Calculated properties

We ran DFT-PBEsol on Cu3Au-type Pt3Ti and found that its DOS within ~0.2 eV of E_F is 0.418 states/eV per atom and its Fermi velocity averaged over the Fermi surface is 2.608 10⁵ m/s.

We ran RPBE on a two-dimensional (2D) nanosheet of 3R-niobium(IV) sulfide (R3m) (1-layer slab) and found that its DOS within ~0.2 eV of E_F is 0.870 states/eV per atom.